Simulation summary

| Compound | Space group | System | Method | Remark | Result |
|---|---|---|---|---|---|
| Hf3Zr3GaBi2 | P-62m | - | PET-MAD-S 1.6 (machine-learned potential) | - | lowest optical phonon at the zone centre (negative if imaginary) 73.07 cm⁻¹ |
| In2BiO5 | No. 15 | substitutional chlorine on the oxygen site (Cl_O) (next to 2 Bi and 2 In), 1 out of 20 | HSE06 | doubtful: the average over energy may be far from the value at the Fermi level itself, and can even change the other way | density of states within about 0.4 eV of the Fermi level 0.074 states/eV per atom |
| HfTiRh6In4 | No. 38 | - | PBEsol | - | volume 16 Å³ per atom |
| Pd5SnSi | P4/mmm | Zn substituting for Si, 1 in 4 | r2SCAN+SOC | - | density of states within about 0.4 eV of the Fermi level 0.256 states/eV per atom |
| ZrAuGa | No. 187 | (11-20) facet, 8.7 Å thick | r2SCAN | - | mean distance to the nearest neighbour 2.648 Å; distance between the film's outermost nuclei 6.793 Å; shortest distance between two atoms 2.491 Å |
| Pt4NiCo5 | No. 65 | - | r2SCAN | - | formation energy -0.1 eV per atom |
| Zr2CoGe | P21/m | (001) surface, 20.6 Å film | r2SCAN | - | work function 2.9 eV |
| tantalum arsenide (TaAs) | No. 109 | substitutional titanium on the tantalum site (Ti_Ta), 1 out of 18 | SevenNet-l3i5+D3(BJ) (machine-learned potential) | - | substitution energy -0.8 eV |
| Hf2TiSiO8 | Cmm2 | neutral O vacancy (site 3 of 4), 24-atom cell | r2SCAN | - | net spin moment of the cell 2 μB; largest spin moment on one atom 0.819 μB |
| TlGeSbBr6 | P312 | neutral Br vacancy, 27-atom cell | HSE06 | doubtful | calculated widest gap near the Fermi level 1.338 eV |
| Pb2CdO2I2 | No. 12 | 2D form, 1-layer slab | HSE06 | - | mean electron effective mass 0.39 electron masses |
| NbV2 | No. 227 | neutral antisite niobium on the vanadium sublattice (Nb_V), supercell size: 24 atoms | HISS+SOC | - | density of states within about 0.4 eV of the Fermi level 0.849 states/eV per atom |
| ZrSb | No. 63 | neutral vacancy on the zirconium sublattice (V_Zr) (10-fold site), supercell size: 36 atoms | HSEsol | - | density of states within about 0.4 eV of the Fermi level 0.475 states/eV per atom |
| Ni2HfGe2 | No. 139 | (100) facet, 5.7 Å thick | r2SCAN+rVV10 | doubtful | density of states within about 0.2 eV of the Fermi level 0.659 states/eV per atom |
| Ag5Pb2O6 | No. 162 | neutral carbon interstitial (C_i), 26-atom host supercell, chemical potentials taken from the elemental phases | r2SCAN+SOC | doubtful: it includes the strain energy of another functional's geometry | formation energy 0.9 eV |
| AuGaTe3 | No. 2 | (110) facet, 13.3 Å thick | mTASK | - | electron affinity 5.0 eV |
| D024 TiPd3 | No. 194 | substitutional cobalt on the palladium site (Co_Pd) (site 1 of 2), 1 out of 36 | PBEsol | - | density of states within about 0.4 eV of the Fermi level 0.354 states/eV per atom |
| PtSn2V2Se10 | Cm | sheet, 1 layer | LDA | not the ground state | calculated band gap 0.0 eV |
| Pb3Sn2Se2Te3 | No. 12 | (100) facet, 12.8 Å thick | HSE06 | - | ionization potential 4.5 eV |
| Fe6CoNi | R-3m | neutral Ni-on-Fe antisite (next to 3 Co, 4 Fe and 1 Ni), 32-atom cell | r2SCAN+rVV10 | - | density of states within about 0.4 eV of the Fermi level 0.546 states/eV per atom; spin polarisation near the Fermi level -48.53 %; net spin moment of the cell 74.42 μB; largest spin moment on one atom 3.011 μB |
| BaCaCuAl | No. 160 | substitutional zinc on the aluminum site (Zn_Al), 1 out of 7 | PBEsol | - | density of states within about 0.4 eV of the Fermi level 0.906 states/eV per atom |
| Sr2CaZn9 | No. 12 | (100) facet, 9.0 Å thick | r2SCAN+SOC | - | work function 2.9 eV |
| Sc3InO2 | No. 59 | neutral vacancy on the oxygen sublattice (V_O), supercell size: 24 atoms | r2SCAN | - | density of states within about 0.4 eV of the Fermi level 0.435 states/eV per atom |
| Mg2HfPd9 | P4/mmm | In substituting for Mg, 1 in 4 | WC | - | density of states within about 0.4 eV of the Fermi level 0.763 states/eV per atom |
| Cd3Zn4O7 | No. 8 | substitutional nickel on the zinc site (Ni_Zn) (site 4 of 4), 1 out of 8 | r2SCAN+rVV10 | - | net spin moment of the cell 2.056 μB; largest spin moment on one atom 1.642 μB |
| YbCuAl2 | No. 12 | - | HISS | - | density of states within about 0.4 eV of the Fermi level 0.320 states/eV per atom |
| MnFe3Al4 | P4/mmm | Cr substituting for Fe (site 2 of 2), 1 in 12 | r2SCAN | doubtful: the cells may be in different spin or electronic states, so their differences needn't come from the stated change | substitution energy -0.4 eV |
| Cs2AuBi | No. 63 | - | r2SCAN | - | volume 45 Å³ per atom |
| Mg3Rh2NiIn3 | No. 189 | - | r2SCAN+rVV10 | - | formation energy -0.3 eV per atom |
| Ga4NPAs2 | No. 38 | substitutional antimony on the arsenic site (Sb_As), 1 out of 8 | LDA | doubtful: it includes the strain energy of another functional's geometry | substitution energy 0.9 eV |
| Ru3PtNi3Ge4 | P3m1 | neutral O interstitial, 33-atom cell | r2SCAN | - | density of states within about 0.4 eV of the Fermi level 0.619 states/eV per atom |
| ScTa2Ru | No. 71 | (010) facet, 9.0 Å thick | HISS | - | work function 4.6 eV |